Calculations on tetragonal CaLa2GeN in P4/mmm, No. 123 (fixed CaLa2SnN cell) with HISS yield a density of states within about 0.2 eV of the Fermi level of 0.328 states/eV per atom.